Task: estimate the BLYP result for Y-site Zr (Zr(Y)) in monoclinic Al2Au8Y (C2/m) (sublattice concentration 1/4).
Answer: near-Fermi-level density of states (DOS, window half-width ≈ 0.4 eV) 0.301 states/eV per atom

Task: estimate the SOGGA11 result for rhombohedral CaCd2Sr (R3m) (remark: doubtful).
Answer: near-Fermi-level density of states (DOS, window half-width ≈ 0.4 eV) 0.777 states/eV per atom

Q: What does r2SCAN give for Ba substituting for La in LaY2AlC (P2/m) (1 in 6)?
A: The near-Fermi-level density of states (DOS, window half-width ≈ 0.4 eV) is 0.543 states/eV per atom.

Q: What does PBEsol give for monoclinic Ge5Hf10Mo (Pm) (pair arrangement: intermediate)?
A: The near-Fermi-level density of states (DOS, window half-width ≈ 0.4 eV) is 0.661 states/eV per atom.

Q: What does mBEEF give for tetragonal CaCuO2 (P4/mmm)?
A: The near-Fermi-level density of states (DOS, window half-width ≈ 0.4 eV) is 0.177 states/eV per atom.

Q: What does PBEsol give for Pt-site Cd (Cd(Pt)) in L12 Pt3Sn (sublattice concentration 1/24)?
A: The near-Fermi-level density of states (DOS, window half-width ≈ 0.4 eV) is 0.323 states/eV per atom.

Task: estimate the optPBE-vdW result for C-site O (O(C)) in rock-salt CTh (sublattice concentration 1/16).
Answer: near-Fermi-level density of states (DOS, window half-width ≈ 0.4 eV) 0.469 states/eV per atom

Q: What does mBEEF give for trigonal C6Ti5Zr (P-3m1)?
A: The near-Fermi-level density of states (DOS, window half-width ≈ 0.4 eV) is 0.140 states/eV per atom.